First-principles data

Compound  Symmetry  System  Method  Remark  Result
barium telluride (BaTe)  Pm-3m  -  r2SCAN+rVV10  -  nearest-neighbour Ba–Te distance 3.65 angstrom
MnTi(BO3)2  R-3  -  r2SCAN+U and HSE06  -  wavenumber of the highest-lying longitudinal polar phonon 1397 cm⁻¹
Ba3In2O5Se  P4/mmm  -  r2SCAN  without LO-TO splitting  ω_max(Γ) 691 cm⁻¹
Sr2NdSbO6  P21/c  -  r2SCAN  -  volume 14.8 Å³/atom
AgRhSe2  R-3m  n-type carriers  HSE06 + SOC  -  (PF/τ)_max (300 K) 13 ×10¹⁰ W/(m K² s); (PF/τ)_max (600 K) 37 ×10¹⁰ W/(m K² s); (PF/τ)_max (900 K) 69 ×10¹⁰ W/(m K² s)
CaIn2P2  R-3m  -  HSE06 + SOC  -  intrinsic thermopower at 600 K with a scattering rate proportional to the density of states 424 μV/K; intrinsic thermopower at 900 K with a scattering rate proportional to the density of states 386 μV/K
vanadium monosulfide (VS)  P63/mmc  -  r2SCAN  -  mean V on-site force constant 136 N/m; mean S on-site force constant 162 N/m
LiMnF4  P21/c  -  r2SCAN+U  -  maximum phonon frequency 694 cm⁻¹; highest long-wavelength LO phonon frequency ω_LO 694 cm⁻¹; average phonon frequency 301 cm⁻¹; Debye temperature θ_D from the average phonon frequency 578 K; max. phononic bandgap width 15 cm⁻¹; phonon zero-point energy E_ZP 56.1 meV/atom
PtP2S6  C2  -  HSE06 + SOC  -  intrinsic thermopower at 900 K with a scattering rate proportional to the density of states 129 μV/K
BaAgBi  P63/mmc  hole carriers  r2SCAN + SOC  The undoped crystal's own electrons and holes change the coefficient by 10 μV/K or more up to 10¹⁹ per cm³ at 300 K, up to 10¹⁹ at 600 K and up to 10²⁰ at 900 K, and the second set's often at heavier doping and lower temperature too. Those values, of which some even have their sign reversed, hang on the overlap, and on giving electrons and holes the same relaxation time. r2SCAN can close a real gap  (PF/τ)_max (300 K) 2.3 ×10¹⁰ W/(m K² s); (PF/τ)_max (600 K) 5.0 ×10¹⁰ W/(m K² s); (PF/τ)_max (900 K) 9.4 ×10¹⁰ W/(m K² s)
Sr2CaMgSe4  P2/m  n-type carriers  HSE06 + SOC  -  (PF/τ)_max (300 K) 8.9 ×10¹⁰ W/(m K² s); (PF/τ)_max (600 K) 30 ×10¹⁰ W/(m K² s); (PF/τ)_max (900 K) 56 ×10¹⁰ W/(m K² s)
Ba3Bi2FeO9  P-3m1  -  r2SCAN+U  -  nearest-neighbour Fe–O distance 2.02 angstrom; nearest-neighbour Bi–O distance 2.13 angstrom; nearest-neighbour Ba–O distance 2.94 angstrom